Calculated properties

Au1 Cl1 Rb2 in R-3m, #166; DFT (LDA); hole effective mass (harmonic mean over directions): 2.818 m_0
Ba1 Br1 N1 Sr1 in R-3m, #166; DFT (r2SCAN); hole effective mass (harmonic mean over directions): 3.251 m_0
Al2 As1 P1 in C222, #21; DFT (r2SCAN); hole effective mass (harmonic mean over directions): 0.317 m_0
Al2 Cl2 S1 Se1 in P-1, #2; DFT (LDA); hole effective mass (harmonic mean over directions): 1.020 m_0; modulus of rigidity (Hill average): 11.29 GPa; Hill Young's modulus EH: 28.75 GPa; highest zone-center phonon frequency of the computed cell: 553.9 cm-1; ν (Hill average): 0.273
Li4NCl in R-3m, -1% biaxial strain in the (0001) plane; DFT-PBEsol (remark: doubtful); hole effective mass (harmonic mean over directions): 0.974 m_0
Be2 H6 Ru1 in Fm-3m, #225; EV93; hole effective mass (harmonic mean over directions): 0.496 m_0
Cu1 La1 O2 in P63/mmc, #194; PBEsol+D3(BJ) (remark: doubtful); hole effective mass (harmonic mean over directions): 2.493 m_0
CuCdGaS3 in Cm; HLE16 (remark: doubtful); hole effective mass (harmonic mean over directions): 1.176 m_0